DFT results

* Ag3Zn6Ga2BO12 (I222): DFT (PBEsol) excess enthalpy over a mechanical mixture of I-42m AgZn2BO4 and I-42m AgZn2GaO4 6.818 meV atom⁻¹